Calculations on MnCo (Pmma, no. 51) ((001)-plane biaxial strain: +0.5%) with HSEsol (remark: without LO-TO splitting) yield an ω_max(Γ) of 328 1/cm.
Calculations on LaPt4Al3 (R-3m, no. 166) ((11-20)-plane biaxial strain: +2.25%) with DFT (r2SCAN) yield a lowest Γ-point phonon frequency excluding acoustic modes (imaginary reported as negative) of 60.71 1/cm.